Computed values

Task: estimate the PBEsol on r²SCAN geometries result for P on Ir's site in amorphous Ir45Ta55 (mean over sites) (remark: not checked against measurements; a learned potential made the glass; only 1 site gave a value; sites were chosen for an easy hop of the host's atom).
Answer: impurity–vacancy binding energy with a neighboring V_Ir (positive values mean attraction) 0.14 eV and vacancy-mediated migration barrier into an adjacent Ir vacancy 0.13 eV

Task: estimate the RPBE//rev-vdW-DF2 result for HI(ads) on Ru(0001) (1.9 CH3C5H4/nm² preadsorbed) (A = 1.59 nm²) (remark: the same calculation in rev-vdW-DF2 missed its lab check on clean surfaces; an adsorbed state may be short-lived; the clean surface's cell may differ in width).
Answer: change in E_ads with respect to the pristine surface (positive = less strongly bound) 0.12 eV

Task: estimate the PBEsol ΔSCF on r²SCAN+rVV10 geometries result for a surface Pd atom (bonded to 9 Pd, and to N of the adsorbate; 0.1 Å above the adsorbate-free surface's top heavy atom; one of 2 alike) beside the adsorbed product of the step N2H4 → NHNH2* + H* (N2H4 dissociates at a bond to H) on Pd(111) (clean surface) (adsorbate coverage of 0.95 per nm²) (remark: the product may have lower forms).
Answer: binding energy of the Pd 3d5/2 photoemission line (zero at the Fermi level, calibrated using one measured line) 335.51 eV and Pd 3d5/2 CLS relative to the substrate component 0.42 eV

Q: What does HISS give for substitutional In on the P site near the In-terminated InP(001) surface covered with Al2O3 (1.1 Å into the InP from interface 2, the lower cation-terminated (001) face of InP against Al2O3, at a site bonded to 4 In) (remark: one site in one model; one charge is only metastable; includes a wider rearrangement of the stack; the same calculation in HSE06 missed its lab check)?
A: The thermodynamic charge-state transition energy (-1/-2) from the valence band top of InP is 1.74 eV.

Q: What does rev-vdW-DF2//r²SCAN+rVV10 give for Br adsorbed on clean InP(110), coverage 2.7 nm⁻² (cell area 1.47 nm²) (remark: a rebuilt layer, which a real surface needn't reach; r2SCAN+rVV10 missed its lab check on level shifts)?
A: The vacuum level shift relative to the unmodified surface, referenced to the electrostatic potential deep in the slab is 0.85 eV.

Q: What does r²SCAN+rVV10 give for wurtzite AlN with Zn on 4.17% of the cation sites and O on 4.17% of the anion sites (stress-free, one quasi-random Al46Zn2N46O2 cell, uniform polarization reversal through the layered hexagonal structure)?
A: The V/N_cation at the transition state is 19.67 Å3, the c/a (TS) is 1.297 and the theoretical VBM–CBM gap (at the transition state) is 3.72 eV.

Task: estimate the harmonic transition-state theory on RPBE//rev-vdW-DF2 result for the reaction Al(CH3CH(CH2)CH3)(hfac)* → Al(CH3CH(CH2)CH3)* + hfac* on Al/Cu-terminated η2-CuAl(001) (axes b < c < a) (hfac: hexafluoroacetylacetonate) (remark: a lower path, on which other bonds change too, may exist; further bonds break past the saddle).
Answer: log10 k_fwd (s⁻¹) at 200 °C -3.1, log10 k_fwd (s⁻¹) at 300 °C -0.1, log10 k_fwd (s⁻¹) at 400 °C 2.0 and log10 of the reverse rate coefficient in s⁻¹ per surface site at 300 °C, for unit coverages of the reacting species 6.0

Task: estimate the transition-state theory on r²SCAN+rVV10 result for the reaction Cr(CO)6 → Cr(CO)5* + CO (neutral ligand's displacement) on β-Si3N4(0001) with 6.0 NH2 and 6.0 NH per nm² (1.50 nm² cell) (remark: not checked against measurements).
Answer: log₁₀ of the first-order rate constant for reaction from the adsorbed state, in s⁻¹, at 300 °C -0.7 and log₁₀ of the first-order rate constant for reaction from the adsorbed state, in s⁻¹, at 400 °C 1.3

Task: estimate the rev-vdW-DF2 result for Co(CH2CHCH2)(CO)3 on Co/Si-terminated CoSi(100) in the presence of preadsorbed iodine (5.1 × 10¹⁴ atoms/cm²) (A = 1.56 nm²) (remark: this method missed its lab check on clean surfaces; an adsorbed state may be short-lived; it binds differently on the clean surface).
Answer: change in E_ads with respect to the pristine surface (positive = less strongly bound) 1.63 eV

Task: estimate the PBEsol ΔSCF on r²SCAN+rVV10 geometries result for a Si atom (bonded to 3 C and N) of intact adsorbed SiMe3(NMe2) on AlN(0001) with 75% F coverage relative to the top-layer Al sites (adsorbate coverage of 1.00 per nm²) (remark: not checked against measurements; the slab has an unscreened polarization field; a bond of the surface opens).
Answer: Si 2p3/2 core-level shift relative to Si bonded to N and 3 C in gas-phase SiMe3(NMe2) 0.98 eV

Q: What does LAK on r²SCAN geometries give for an H on metal at an O vacancy holding one H (charge +1) in amorphous In-Ga-Zn-O (In:Ga:Zn = 1:1:2) (remark: such values missed their lab check, which had only other elements; a learned potential made the glass; some sites include a lasting rearrangement of the glass)?
A: The avg. absolute ²H QCC (C_Q, 24 sites) is 0.057 MHz, the ²H quadrupole coupling e²qQ/h (C_Q), smallest magnitude among 24 sites is 0.035 MHz, the highest absolute value of C_Q(²H) across 24 sites is 0.085 MHz, the site-to-site variation in the absolute ²H quadrupole coupling constant C_Q (1σ, 24 sites) is 0.015 MHz, the ⟨abs(C_Q)⟩ of ²H over 5 sites bonded to 1 Ga and 1 Zn is 0.070 MHz and the ⟨abs(C_Q)⟩ of ²H over 6 sites bonded to 1 In and 1 Zn is 0.046 MHz.

Q: What does r²SCAN give for an O atom (bonded to 3 In and 1 Zn; 3.99 Å from the defect) at interstitial H (charge -1; as H on metal; nearest metals Zn at 1.8 Å, In at 2.0 Å, In at 2.1 Å, Zn at 2.9 Å and Zn at 2.9 Å) in In-Zn-O in the amorphous phase (In:Zn at. ratio 1:2) (remark: not checked against measurements; a learned potential made the glass; usually not the lowest form at this charge; includes a lasting rearrangement of the glass; without the cell's charged background, about 0.2 eV higher per unit of positive charge; with the core hole its sign may differ)?
A: The initial-state O 1s core-level shift (CLS) from the mean O binding energy in the defect-free film is -0.05 eV and the initial-state O 1s core-level shift (CLS) from the same atom's binding energy in the pristine structure is 0.04 eV.

Task: estimate the r²SCAN+rVV10 result for a Si dangling bond (backed by three Si, a model of the Pb1 centre) near the interface of Si(001)/SiO2 interface, model 2 (1.1 Å into the Si from interface 2, total charge 0, reaction: Si• + H2O → Si-OH + H) (remark: one path at one site in one model; the released atom ends up bonded, not free; not checked against measurements).
Answer: activation energy of the forward reaction 0.83 eV, backward barrier 0.70 eV and ΔE_rxn 0.12 eV

Task: estimate the r²SCAN result for an O atom (bonded to 2 Ga and 1 Zn at 1.85 to 1.96 Å) in amorphous In-Ga-Zn-O (In:Ga:Zn = 1:3:6) (no defects, quench #8) (remark: such values missed their lab check; a learned potential made the glass).
Answer: ¹⁷O quadrupole coupling constant (C_Q) 4.95 MHz and EFG asymmetry parameter η 0.68

Task: estimate the HSE06 on r²SCAN geometries result for the recoil ejection of Si from the surface of Si(111)–OH (outward normal kick, Si site with 4 Si-Si bonds to the surface, 2.92 Å down from the uppermost atom, 1.15 nm² surface cell at 0 K) (remark: the same calculation in r2SCAN missed its lab check on differences between elements' cohesive energies).
Answer: energy to remove a neutral Si atom to infinity without relaxation 9.24 eV

Task: estimate the r²SCAN result for Zn2SnO4 (P4122) doped with 1.5×10^21 cm^-3 F on O sites (3.12% substitution) (periodic neutral doping, mixed 3 Zn / 1 Sn neighbour shell, cell fixed at the r2SCAN lattice of the undoped host, site symmetry 1, no SOC) (remark: not checked against measurements; another form is close in energy, and other methods may prefer it).
Answer: penetration of the Fermi level into the conduction band 1.366 eV

Task: estimate the RPBE//r²SCAN+rVV10 result for the reaction HCl(g) → HCl(surface, split or whole) on initially bare amorphous HfO2, after adsorbing 10.0 HCl per nm² (1.20 nm² cell) (remark: not checked against measurements; a rebuilt layer, which a real surface needn't reach; one patch of a glass that a learned potential made).
Answer: avg. reaction energy, zero to current coverage -0.66 eV and ΔE_r averaged over the coverage interval starting at 7.5 nm⁻² and ending at this coverage -0.37 eV

Q: What does PBE0-D3(BJ)//ωB97X-D3(BJ) give for the gas-phase protolysis Ir(acac)(CO)2 + (CH3)2NNH2 → Ir(CH3N(CH3)NH)(CO)2 + Hacac (Hacac: acetylacetone (enol), acac: acetylacetonate) (remark: the same calculation in ωB97M-V missed its lab check on activation energies; the saddle lies below the separated products)?
A: The Δ‡H at 298 K (singlet PES, referenced to separated reactants) is 57.1 kJ/mol.

Task: estimate the r²SCAN result for an In atom (bonded to 5 O and 1 H; to 5 O without the defect; 2.13 Å from the defect) at interstitial H (charge -1; as H on metal; nearest metals In at 1.8 Å, In at 2.1 Å, In at 2.8 Å, In at 3.1 Å and In at 3.2 Å) in In-Zn-O in the amorphous phase (In:Zn at. ratio 5:1) (remark: not checked against measurements; a learned potential made the glass; usually not the lowest form at this charge; without the cell's charged background, about 0.2 eV higher per unit of positive charge; with the core hole its sign may differ).
Answer: initial-state In 1s core-level shift (CLS) from the mean In binding energy in the defect-free film 0.04 eV and initial-state In 1s core-level shift (CLS) from the same atom's binding energy in the pristine structure -0.33 eV

Q: What does ωB97X-D3(BJ) give for the gas-phase abstraction TiI4 + GeH3 → TiI3 + GeH3I?
A: The first reactant's reacting Ti–I bond length is 2.49 Å, the Ti–I Mayer bond order in the first reactant (reacting bond) is 1.33 and the Hirshfeld partial charge on the Ti atom of the first reactant is 0.17 e.

Q: What does r²SCAN+rVV10//rev-vdW-DF2 give for the reaction Rh(MeCp)(chd)* → Rh(cyclo[C(CH2)CHCHCHCH])(chd)* + H* on Rh(211) precovered with 7.9 NH per nm² (1.78 nm² cell, chd: 1,3-cyclohexadiene) (remark: the same calculation in rev-vdW-DF2 missed its lab check on clean surfaces' barriers; the slab's lower magnetic state isn't used)?
A: The activation energy (E_a) relative to the adsorbed reactant state is 1.46 eV and the apparent activation barrier, referenced to the gas-phase reactant is 0.21 eV.

Task: estimate the r²SCAN result for an O atom (bonded to 3 Ga; 2.67 Å from the defect) at an O vacancy holding one H (charge -1; as H on metal; the missing O was bonded to 1 In and 2 Ga; nearest metals Ga at 1.4 Å, Ga at 1.6 Å, In at 2.4 Å, Ga at 2.9 Å and Ga at 3.4 Å) in In-Ga-O in the amorphous phase (In:Ga at. ratio 1:5) (remark: such values missed their lab check; a learned potential made the glass; metals trap two of the electrons, and in HSE06 such forms are almost never as stable as charge +1).
Answer: ¹⁷O quadrupole coupling constant (C_Q) 5.64 MHz and EFG asymmetry parameter η 0.25

Q: What does vdW-DF2 give for HNEt2 adsorbed on Ir(111), with a quarter layer of O in fcc hollows (2×2) (associative (non-dissociative) adsorption at 0.98 nm⁻²) (remark: not checked against measurements)?
A: The adsorption energy (negative if bound) is -1.16 eV.

Task: estimate the LAK ΔSCF on r²SCAN geometries result for a hydroxyl's O at interstitial H (charge +1) in amorphous In2O3 (remark: a learned potential made the glass; without the cell's charged background, about 0.2 eV higher per unit of positive charge; some sites aren't minima in HSE06; some sites include a lasting rearrangement of the glass).
Answer: ΔE_B(O 1s) relative to the O average in the defect-free film (mean of 29 sites) 1.78 eV, XPS binding-energy shift of O 1s from the oxygen average in the defect-free film (lowest value among 29 sites) 1.06 eV, O 1s core-level shift (CLS) from the mean O 1s BE of the defect-free film, maximum across 29 sites 2.54 eV, O 1s XPS binding-energy shift from the element's average in the defect-free film (mean over the 6 sites 2-fold coordinated by In) 1.51 eV and O 1s XPS binding-energy shift from the element's average in the defect-free film (mean over the 22 sites 3-fold coordinated by In) 1.85 eV

Task: estimate the harmonic transition-state theory on optB88-vdW//rev-vdW-DF2 result for the reaction Ni(CH3C(O)CHC(CH2)O)* → Ni* + CH3C(O)CHC(CH2)O* on Ni/Si-terminated NiSi(010) (axes b < a < c) (remark: the same calculation in rev-vdW-DF2 missed its lab check on barriers).
Answer: log10 k_fwd (s⁻¹) at 200 °C 11.8, log10 k_fwd (s⁻¹) at 300 °C 12.1, log10 k_fwd (s⁻¹) at 400 °C 12.4 and log10 of the reverse rate coefficient in s⁻¹ per surface site at 300 °C, for unit coverages of the reacting species 5.2

Q: What does harmonic transition-state theory on RPBE//rev-vdW-DF2 give for *SiCl2F → *SiClF + *Cl on the Si/Ti-terminated Ti5Si3(0001) facet (remark: the program warned about an electronic state)?
A: The log10 k_fwd (s⁻¹) at 200 °C is 4.8, the log10 k_fwd (s⁻¹) at 300 °C is 6.1, the log10 k_fwd (s⁻¹) at 400 °C is 7.1 and the log10 of the reverse rate coefficient in s⁻¹ per surface site at 300 °C, for unit coverages of the reacting species is -3.1.

Task: estimate the binary-encounter-Bethe (BEB) theory on G0W0 levels//ωB97X-D3(BJ) result for gaseous As(OH)3 (name: trihydroxyarsine) (remark: not checked against measurements).
Answer: Maxwell-averaged electron ionisation rate coefficient ⟨σv⟩ at T_e = 2 eV 1.3e-16 m³/s, Maxwell-averaged electron ionisation rate coefficient ⟨σv⟩ at T_e = 3 eV 1.3e-15 m³/s, Maxwell-averaged electron ionisation rate coefficient ⟨σv⟩ at T_e = 5 eV 9.7e-15 m³/s and Maxwell-averaged electron ionisation rate coefficient ⟨σv⟩ at T_e = 10 eV 5.6e-14 m³/s

Q: What does ωB97X-D3(BJ) give for the gas-phase reaction CrO2Cl2 + (CH3)2NNH2 → CrO2(CH3N(CH3)NH)Cl + HCl?
A: The first reactant's reacting Cr–Cl bond length is 2.11 Å, the Cr–Cl Mayer bond order in the first reactant (reacting bond) is 1.05, the Hirshfeld partial charge on the Cr atom of the first reactant is 0.70 e, the length of the reacting H–N bond in the second reactant is 1.01 Å and the Mayer bond order in reactant 2 of the H–N bond involved in the reaction is 0.99.

Task: estimate the rev-vdW-DF2 result for the band of the symmetric Hf-N stretch of N bonded to two C and Hf (mixed with the rock of CH3 bonded to N; symmetric N-C stretch of CH3 bonded to N; one mode per cell) at the reacting site after the step La-O-H* + Hf(NMe2)4 → La-O-Hf(NMe2)3* + HNMe2 (earlier: LaCp3 binds at O-H and loses Cp as CpH, then H2O replaces the grafted group's Cp with OH, releasing CpH (twice)) on Q³ α-cristobalite SiO2(101) surface (4.9 SiOH nm⁻²) (simulation cell of 1.6 nm²) (remark: such values missed their lab check in r2SCAN+rVV10; other bonds also changed, which the equation doesn't show; the product may have lower forms).
Answer: harmonic vibrational wavenumber ν̃ 520 cm-1

Q: What does PBE0-D3(BJ) on r²SCAN+rVV10 geometries give for one triplet O2 molecule in a-Al3O3N (remark: not checked against measurements; a learned potential made the glass; the search can miss sites where the gas takes an electron or reacts; for the intact gas, which may also react with the glass; may be too low, as a cell with no path isn't counted; in some cells the gas reacts beyond the saddle, or the gas is partly an ion, which semilocal DFT favours, or some of the gas's spin passes to the glass, or the barrier is only a lower bound for its path, or a lower path may be missing)?
A: The median permeation barrier over 4 cells (highest point on the lowest-barrier path through the glass, relative to the free gas) is 4.94 eV.

Q: What does r²SCAN give for TaN (space group P-6m2) (WC-type structure, in tension along [2-1-13], other stresses relaxed)?
A: The ρv² of the slowest elastic wave at 10% elongation is 107.4 GPa and the ρv² of the slowest elastic wave at 12.5% elongation is 27.0 GPa.

Q: What does r²SCAN give for an O atom (bonded to 1 In and 2 Ga at 1.89 to 2.08 Å) in amorphous In-Ga-Zn oxide (In:Ga:Zn = 3:2:1) (defect-free, quenched sample 6) (remark: such values missed their lab check; a learned potential made the glass)?
A: The ¹⁷O quadrupole coupling constant (C_Q) is 5.37 MHz and the EFG asymmetry parameter η is 0.12.